{"compound": "C2/m Hf2Te(100) on Cmcm FeAl6(001)", "method": "r2SCAN+rVV10", "work of interfacial separation [J/m²]": 1.93, "minimum atom–atom distance between film and substrate [Å]": 2.83, "contact potential V_c [eV]": -0.502}
{"compound": "tetragonal MoO2(100)/hexagonal GaN(10-10) interface", "method": "r2SCAN+rVV10 with HSE06 band edges", "remark": "this method failed a lab check: a barrier's change between two metals on one substrate", "electron Schottky barrier [eV]": 1.92, "hole Schottky barrier [eV]": 1.27}
{"compound": "As(0001)/CdTe(110)", "method": "r2SCAN+rVV10", "remark": "this method failed a lab check: work of separation", "work of interfacial separation [J/m²]": 0.230}
{"compound": "Mo(110)/CaMg2As2(10-11) interface", "method": "r2SCAN+rVV10 with HSE06 band edges", "remark": "this method failed a lab check: a barrier's change between two metals on one substrate", "electron Schottky barrier [eV]": 0.474, "hole Schottky barrier [eV]": 1.37}
{"compound": "SrMgO2", "space_group": "P3121", "method": "r2SCAN meta-GGA", "magnetic moment [μ_B/atom]": 0.00}
{"compound": "film of SrSiO3(10-1) on GeSb2Te4(0001)", "method": "r2SCAN+rVV10 with HSE06 band edges", "ΔE_v (SrSiO3 relative to GeSb2Te4) [eV]": -3.52, "ΔE_c (SrSiO3 relative to GeSb2Te4) [eV]": 2.71}
{"compound": "In0.75Ga0.25Sb/In0.1875Al0.3125Ga0.5Sb on In0.3125Ga0.6875Sb(001)", "method": "HSE06 + SOC", "ΔE_c (In0.1875Al0.3125Ga0.5Sb relative to In0.75Ga0.25Sb) [eV]": 0.392, "ΔE_v (In0.75Ga0.25Sb relative to In0.1875Al0.3125Ga0.5Sb) [eV]": 0.249, "computed band gap E_g of In0.75Ga0.25Sb [eV]": 0.141, "computed band gap E_g of In0.1875Al0.3125Ga0.5Sb [eV]": 0.782}
{"compound": "Hf(0001)/Ba3V2O8(01-15), fit 3", "method": "r2SCAN+rVV10", "minimum atom–atom distance between film and substrate [Å]": 2.06, "interface dipole Δ [eV]": 1.73}
{"compound": "film of Bi2OS2(001) on GaAs(100)", "method": "r2SCAN+rVV10 with HSE06 band edges", "ΔE_v (Bi2OS2 relative to GaAs) [eV]": -1.32, "ΔE_c (Bi2OS2 relative to GaAs) [eV]": -1.68}
{"compound": "TaNi2(112)/monoclinic Al2O3(100)", "method": "r2SCAN+rVV10", "minimum atom–atom distance between film and substrate [Å]": 2.19, "interface dipole Δ [eV]": 0.624}
{"compound": "Y3Ge4(001)/orthorhombic BaTiO3(010) interface", "method": "r2SCAN+rVV10 with HSE06 band edges", "remark": "this method failed a lab check: a barrier's change between two metals on one substrate", "electron Schottky barrier [eV]": 0.111, "hole Schottky barrier [eV]": 3.40}
{"compound": "amorphous SiO2/HfO2 with an oxide layer of 75% Nd and 25% Sm", "method": "r2SCAN meta-GGA", "remark": "a learned potential made the glass", "Vth change [V]": -0.480, "added thickness [Å]": 2.75, "formation energy per cation from the crystalline oxide [eV]": -0.356}
{"compound": "In(110)/ScSe(100), fit 2", "method": "r2SCAN+rVV10", "work of interfacial separation [J/m²]": 0.893, "minimum atom–atom distance between film and substrate [Å]": 3.00, "contact potential V_c [eV]": 1.02}
{"compound": "film of LaSF(001) on AlP(100), fit 2", "method": "r2SCAN+rVV10 with HSE06 band edges", "ΔE_v (LaSF relative to AlP) [eV]": -1.83, "ΔE_c (LaSF relative to AlP) [eV]": -1.75}
{"compound": "film of ZrSe3(001) on hexagonal BN(0001)", "method": "r2SCAN+rVV10 with HSE06 band edges", "ΔE_v (ZrSe3 relative to BN) [eV]": 1.07, "ΔE_c (ZrSe3 relative to BN) [eV]": -3.50}
{"compound": "In0.625Al0.375As/Hg0.3125Cd0.6875S on InP(110)", "method": "HSE06 + SOC", "remark": "this method failed a lab check: barrier for electrons", "ΔE_c (Hg0.3125Cd0.6875S relative to In0.625Al0.375As) [eV]": -0.613}